Simulation summary

Within r²SCAN+rVV10, the SnSSe/ZrSe2 heterobilayer, SnSSe top layer (Se-Sn-S from below) offset by 7/12 of the cell's long diagonal from AbC CaB stacking (lateral sites named A, B, C from below, anions in upper case, cations in lower case, layers strained to a common in-plane lattice, AbC AbC at 1/3) (remark: not checked against measurements) is found to have an energy relative to AbC AbC stacking of 19.98 meV per unit cell, an interlayer spacing between the facing atomic planes of 3.242 Å and an electrostatic potential step (vacuum above minus below) of -326.4 mV.